First-principles data

## Pnma SnS(100) on Pnma GeSe(100)
r²SCAN+rVV10 results
work of separation per unit area: 0.528 J/m^2
closest atomic contact across the interface: 3.47 Å
interface dipole: -0.0435 eV

## film of Zr(0001) on ThO2(110)
r²SCAN+rVV10 with HSE06 band edges results
barrier height Φ_Bn: 1.96 eV